Simulation summary

hydrolytic scission of the Si–N linkage of SiF3-NHSiH3, a molecular model of silicon nitride, facilitated by F⁻ in aqueous medium, 3 further explicit waters, etchant at 1 mol/L, associative path | PBE0-D3(BJ)/SMD//B3LYP-D4 (remark: this method missed its lab check) | Gibbs energy of the reactant complex relative to the separated reactants (25 °C): 16.0 kJ/mol | Gibbs energy of the first transition state relative to the separated reactants (Si-F forms, 25 °C): 24.7 kJ/mol | Gibbs energy of the first intermediate relative to the separated reactants (adduct, 25 °C): -29.3 kJ/mol | Gibbs energy of the second transition state relative to the separated reactants (Si-O forms, 25 °C): 7.5 kJ/mol | Gibbs energy of the second intermediate relative to the separated reactants (adduct, 25 °C): 1.8 kJ/mol | Gibbs energy of the third transition state relative to the separated reactants (2 H transfers, 25 °C): 8.9 kJ/mol
reaction Al(iPr-amd)I* → Al(iPr-amd)* + I* on Al-terminated θ-CuAl2(001), iPr-amd: N,N'-diisopropylacetamidinate | optB88-vdW//rev-vdW-DF2 (remark: the same calculation in rev-vdW-DF2 missed its lab check) | activation barrier from the adsorbed reactant: 0.44 eV
gas-phase ion-pair formation e⁻ + i-C3F7CN → CF3CF(CF2)CN⁺ + F⁻ + e⁻, parent molecule: heptafluoroisobutyronitrile | B2GP-PLYP-D3(BJ)//ωB97X-D3(BJ) (remark: not checked against measurements) | thermochemical threshold energy at 0 K: 11.07 eV
the 180° domain wall on (10-10) in wurtzite CdSe, the zigzag inversion boundary IDB* | r²SCAN+rVV10 (remark: not checked against measurements) | wall energy: 106.6 mJ/m² | barrier for the whole wall to move one step: 176.0 mJ/m² | change in polarization across the wall: 98.0 μC/cm²
adsorbed WF6 on W(110) | rev-vdW-DF2 (remark: this method missed its lab check on binding energies; an adsorbed state has a lower form, perhaps behind a barrier; some starts fell apart, so it may be short-lived) | harmonic free energy of adsorption at 10 Pa (200 °C): 0.00 eV | harmonic free energy of adsorption at 10 Pa (300 °C): 0.23 eV | harmonic free energy of adsorption at 10 Pa (400 °C): 0.45 eV
TiN [Fm-3m], under a constant hydrostatic pressure of 8 GPa, in tension along [111], other stresses relaxed, stress and strain counted from the hydrostatic state | DFT (PBEsol) (remark: not checked against measurements; in r2SCAN an instability sets in before the peak) | ideal tensile strength (first peak of the true stress): 119.3 GPa | engineering tensile strain at the peak stress: 42.5 %
unsupported 6-cation-layer (001) slab cleaved from ferroelectric o-ZrO2 (Pca21), polar axis c, 1×2 cell, with 2 × (OH⁻ added on the positive face and H⁺ added on the negative face), doped with 2 N for O and 1 O vacancy per 53 Å² cell, dopants in the outermost cation layer at the polarization's positive face | one-shot HSE06 on r²SCAN+rVV10 orbitals and geometries (remark: not checked against measurements; includes a lasting rearrangement of the host) | solution energy (taking up NH3 and giving off H2O): 1.907 eV per N
wurtzite AlN with Y on 8.33% of the cation sites, (0001) film at +2% biaxial strain, one quasi-random Al44Y4N48 cell, single domain | DFT (PBEsol) (remark: the same calculation in r2SCAN+rVV10 missed its lab check) | piezoelectric constant d33,f of a clamped film (along its normal): 8.77 pm/V
RuAl [Pm-3m], Ru–vacancy pair on the Al sublattice | DFT (PBEsol) (remark: the same calculation in r2SCAN missed its lab check on diffusion in compounds; its lowest form is Ru vacancy plus 2 × Ru on Al's site; uses lower magnetic states in which it wasn't relaxed) | effective formation energy (stoichiometric crystal at 300 °C): 2.95 eV
amorphous multicomponent oxide with In, Ga and Zn cations in a mole ratio of 1:2:1, O atom (neighbours Ga at 1.86 Å (which has 5 O), In at 2.24 Å (5 O), In at 2.26 Å (5 O), In at 2.36 Å (6 O); 2.53 Å from the defect) at an O vacancy holding one H (charge +1; as H on metal; the missing O was bonded to 1 In and 2 Ga; nearest metals Ga at 1.9 Å, In at 2.0 Å, Ga at 2.9 Å, In at 3.1 Å and Zn at 3.3 Å) | LAK ΔSCF on r²SCAN geometries (remark: not checked against measurements; a learned potential made the glass; includes a lasting rearrangement of the glass; without the cell's charged background, about 0.2 eV higher per unit of positive charge) | core-level O 1s binding-energy shift (relative to its element's mean in the defect-free film): -0.14 eV
LuRh3C [Pm-3m], r2SCAN structure | LAK + Boltzmann transport with a constant mean free path (remark: not checked against measurements) | transverse orbital magnetoresistance Δρ/ρ (averaged over three axes, with field times mean free path at 100 T nm): 1.2 % | transverse orbital magnetoresistance Δρ/ρ (averaged over three axes, with field times mean free path at 1000 T nm): 68 % | longitudinal orbital magnetoresistance Δρ/ρ (averaged over three axes, with field times mean free path at 100 T nm): 0.12 % | longitudinal orbital magnetoresistance Δρ/ρ (averaged over three axes, with field times mean free path at 1000 T nm): 1.3 %
clean (111) surface of copper, inhibitor layer of pentanenitrile (bound by BuCN → C5H8N* + ½ H2), 1.48 nm² cell | r²SCAN+rVV10 (remark: this method missed its lab check on layers' densities and losses; this layer may not form) | reaction energy per added molecule (from 0 to 0.7 per nm²): -0.04 eV | reaction energy per added molecule (from 0.7 to 1.3 per nm²): -0.05 eV | reaction energy per added molecule (from 1.3 to 2 per nm²): -0.35 eV | reaction energy per added molecule (from 2 to 2.7 per nm²): -0.08 eV | reaction energy per added molecule (from 2.7 to 3.4 per nm²): -0.24 eV | reaction energy per added molecule (from 3.4 to 4 per nm²): 0.37 eV
gaseous SiMe2(NEtMe), name: (ethylmethylamido)dimethylsilicon | ωB97M-V//ωB97X-D3(BJ) | Si 3p share of the orbital emptied by vertical ionization: 47 % | N 2p share of the orbital emptied by vertical ionization: 17 % | Si 3s share of the orbital emptied by vertical ionization: 13 % | H 1s share of the orbital emptied by vertical ionization: 9 % | C 2p share of the orbital emptied by vertical ionization: 7 % | share of the orbital emptied by vertical ionization that lies outside the free atoms' occupied shells: 5 %
freestanding Hf0.5Zr0.5O2 membrane with (-111) faces and 5 cation layers, derived from the monoclinic P21/c polymorph, Hf and Zr in alternate planes, with 1 NH3 taken up on each face per 44 Å² cell | LDA on r²SCAN+rVV10 geometries (remark: not checked against measurements) | surface energy (mean of both faces, relative to the crystal and free NH3 at 0 K): 0.80 J/m2 | energy relative to the bulk monoclinic (P21/c) phase and free NH3 at 0 K: 220.5 meV per cation | energy change from the bare film (per NH3 taken up, negative if favorable): -1.477 eV
HfO2, recoiling O atom, monoclinic baddeleyite structure, axes a < b < c, β = 99°, bonded to 4 Hf, 192-atom cell at 0 K, kicked along [1 0.07 0.37], 61° from pointing at a bonded neighbour, on a line that passes 0.9 Å from the O atom 2.8 Å ahead | r²SCAN molecular dynamics (remark: this method missed its lab check in oxides; from the kinematics of one head-on collision with a free atom) | minimum H ion energy to give the threshold recoil (for any lasting damage): 117 eV | minimum He ion energy to give the threshold recoil (for any lasting damage): 40.6 eV | minimum B ion energy to give the threshold recoil (for any lasting damage): 27.0 eV | minimum F ion energy to give the threshold recoil (for any lasting damage): 26.2 eV | minimum Ar ion energy to give the threshold recoil (for any lasting damage): 31.8 eV | minimum As ion energy to give the threshold recoil (for any lasting damage): 44.8 eV
gas-phase reaction Zr(NMe2)3(NiPr2) → Zr(NHiPr)(NMe2)3 + propene | r²SCAN-D4//PBE0-D3(BJ) (remark: not checked against measurements) | activation enthalpy at 298 K (one step): 264.9 kJ/mol